DFT (PBEsol) gives AlB2-type tungsten diboride (#191) a density of states within about 0.2 eV of the Fermi level of 0.453 states/eV per atom, a mean Fermi velocity of 7.450 10⁵ m/s, a shear modulus (Hill average) of 156.6 GPa, a Young's modulus (Hill average) of 407.6 GPa, an elastic constant C11 of 625.7 GPa and an elastic constant C12 of 157.0 GPa.
DFT (PBEsol) gives tetragonal strontium aluminum tantalate (#123) (under biaxial strain of -1% in the (001) plane) an energy relative to the unstrained cell of 3.367 meV/atom and a mean in-plane stress, positive in tension of -4.302 GPa.
PBE+D3(BJ) predicts that trigonal titanium disulfide (#164) (under biaxial strain of -2.4% in the (0001) plane) has a lattice constant a of 3.275 Å, a lattice constant c of 5.566 Å, a density of 3.596 g/cm³, a mean distance to the nearest neighbour of 2.391 Å, a shortest distance from S to its first shell of neighbours of 2.391 Å and a longest distance from S to its first shell of neighbours of 2.391 Å. Experiment gives unstrained TiS2 (CdI2 type, P-3m1) a = 3.407, c = 5.695 Å (single crystal, X-ray diffraction). Experiment gives unstrained TiS2 (P-3m1) a density of 3.21 g/cm³ (polycrystal).
MACE-MPA-0 (machine-learned potential) predicts that hexagonal InAlCO (#186) has a bulk modulus of 162 GPa.
DFT (r2SCAN) predicts that an isolated sheet of ZrSn₃S₈ (in-plane strain: -1.2%, biaxial) has an ionization energy of 6.88 eV.
WC gives tetragonal TiHfCN (#123) (under biaxial strain of -1.6% in the (100) plane) a density of states within about 0.2 eV of the Fermi level of 0.301 states/eV per atom and a mean Fermi velocity of 6.570 10⁵ m/s.
PET-OMAD-S (machine-learned potential) predicts that orthorhombic ScNbSi (#69) (strained +2.25% in shear between [001] and [010]) has an energy relative to the unstrained cell of 1.740 meV/atom and a shear stress of 1.466 GPa.
rSCAN gives orthorhombic PdNiGe₂ (#31) (remark: doubtful: it includes the strain energy of another functional's geometry) a formation energy of -0.30 eV/atom.